Within PBEsol on HSE06 geometries, a vacancy on the zinc sublattice complexed with tungsten on the indium site in ZnGaInO4 (No. 10) (Ga and Zn ordered in rows, charge +2, spin 1/2, on the In site with 6 O at a mean 2.19 Å, about C1 symmetry, nucleus: In with 6 O at 2.13 to 2.29 Å, 3.27 Å from the atom with the most spin) (remark: not fully relaxed) is found to have a CQ(¹¹⁵In) of 194 MHz and a net spin within the atom's Voronoi cell of -0.001 electrons.
Within DD-PBE0 on HSE06 geometries, interstitial oxygen complexed with silicon on the indium site in bixbyite In2O3 (No. 206) (charge 0, spin 1/2, on the In site with 6 O at a mean 2.19 Å, about C1 symmetry, nucleus: In with 6 O at 2.09 to 2.29 Å, 2.25 Å from the atom with the most spin) (remark: this charge is never the stable one) is found to have a CQ(¹¹⁵In) of -164 MHz and a net spin within the atom's Voronoi cell of -0.006 electrons.